Task: estimate the r2SCAN+rVV10//rev-vdW-DF2 result for the reaction Ir(C2H4)2(Cp)* → Ir(C2H4)2* + (Cp)* on Ir(111) precovered with 3.7 NH per nm² (1.61 nm² cell) (remark: the same calculation in rev-vdW-DF2 missed its lab check on clean surfaces' barriers; the layer has a lower arrangement that the search missed; the search may have missed a lower arrangement of the layer; a lower path, on which other bonds change too, may exist; the saddle is mainly another motion than the bond's breaking).
Answer: forward barrier E_a,fwd, referenced to the adsorbed reactant 1.66 eV and transition-state energy relative to the gas-phase reactant 0.52 eV

Q: What does rev-vdW-DF2 give for *CH3CH(CH3)OH → *CH3CH(CH2)OH + *H on CH3*-precovered Ru(0001), 5.9 CH3* nm⁻² (1.02 nm² cell) (remark: this method missed its lab check on clean surfaces' barriers)?
A: The forward barrier E_a,fwd, referenced to the adsorbed reactant is 0.88 eV and the difference in gas-referenced transition-state energy between the covered and clean surfaces (covered − clean) is 0.60 eV.

Task: estimate the optB88-vdW//rev-vdW-DF2 result for the reaction CH3C(O)2CHC(O)O* → CH3C(O)2CC(O)O* + H* on Rh(100) (remark: the same calculation in rev-vdW-DF2 missed its lab check).
Answer: forward barrier E_a,fwd, referenced to the adsorbed reactant 0.99 eV

Task: estimate the r2SCAN+rVV10//rev-vdW-DF2 result for the reaction MoH2(EtCp)2* → MoH2(cyclo[C(CH2CH2)CHCHCHCH])(EtCp)* + H* on Mo(110) precovered with 1.7 (EtCp) per nm² (1.75 nm² cell) (remark: the same calculation in rev-vdW-DF2 missed its lab check on clean surfaces' barriers; an adsorbate's ring lies on the surface, and has nearly left its metal).
Answer: forward barrier E_a,fwd, referenced to the adsorbed reactant 1.15 eV

Q: What does rev-vdW-DF2 give for Al(CH3CH(CH2)CH3)* → Al* + CH3CH(CH2)CH3* on Al-terminated Ni2Al3(10-11) (remark: this method missed its lab check)?
A: The forward barrier E_a,fwd, referenced to the adsorbed reactant is 0.86 eV.

Q: What does r2SCAN+rVV10//rev-vdW-DF2 give for the reaction Si2H6* → SiH3SiH2* + H* on Si-terminated tetragonal MoSi2(112) precovered with 3.6 (Cp) per nm² (1.65 nm² cell) (remark: the same calculation in rev-vdW-DF2 missed its lab check on clean surfaces' barriers; the layer rearranges into a higher form than its reference, and a lower one may exist; the search may have missed a lower arrangement of the layer)?
A: The forward barrier E_a,fwd, referenced to the adsorbed reactant is 1.21 eV, the E_TS − E(separately adsorbed products) is 1.21 eV and the transition-state energy relative to the gas-phase reactant is 0.87 eV.

Q: What does r2SCAN+rVV10//rev-vdW-DF2 give for the reaction CH3CH2CH2C* → CH3CH2CHC* + H* on Al/Ru-terminated RuAl(110) (remark: the same calculation in rev-vdW-DF2 missed its lab check; the slab's lower magnetic state isn't used)?
A: The forward barrier E_a,fwd, referenced to the adsorbed reactant is 0.52 eV.

Task: estimate the rev-vdW-DF2 result for the reaction SiH3Cl* → SiH2Cl* + H* on Si-terminated CoSi2(111) precovered with 3.6 CO per nm² (1.12 nm² cell) (remark: this method missed its lab check on clean surfaces' barriers; DFT didn't follow the whole path).
Answer: forward barrier E_a,fwd, referenced to the adsorbed reactant 0.83 eV, E_TS − E(separately adsorbed products) 1.27 eV and transition-state energy relative to the gas-phase reactant 0.45 eV